Computed values

crystal  space group  theory  result  lab value
TlBi<sub>2</sub>  P6/mmm  MACE-MPA-0 (machine-learned potential)  lowest q = 0 optical phonon frequency ν<sub>opt</sub> (minus sign if imaginary) 30.31 cm^-1  -
defect chalcopyrite mercury gallium selenide  -  GW (G₀W₀@PBE)  calculated bandgap energy 1.78 eV  band gap = 1.95 eV (defect chalcopyrite, 298 K)